compound & symmetry & functional & result \\
\hline
FeMn$_{4}$Nb$_{5}$ & P4/mmm & r2SCAN meta-GGA & (ρλ)_max (worst transport axis) 22.5 ×10⁻¹⁶ Ω m²; degree of spin polarization of the current -23 % \\
U$_{2}$CeO$_{6}$ & Immm & r²SCAN+U & net spin moment 0.44 μB per atom \\
Ag2BeGeO4 & I-4, #82 & r2SCAN meta-GGA & electron occupation of the 4d subshell per silver atom 9.9; occupied Ag 4d band center relative to the valence band maximum -1.80 eV; electron occupation of the 4s subshell per germanium atom 0.6; occupied Ge 4s band center relative to the valence band maximum -8.10 eV; electron occupation of the 4p subshell per germanium atom 1.1; occupied Ge 4p band center relative to the valence band maximum -5.11 eV \\
Mg$_{3}$MnO$_{8}$B$_{2}$ & C2/m & r²SCAN+U & pressure derivative of the band gap 24.2 meV/GPa; calculated V(dE_g/dV) -3.73 eV; calculated a$_{V}$ (lowest direct gap) -2.86 eV; logarithmic volume derivative of the magnetic moment 0.66; hydrostatic bulk modulus 154 GPa \\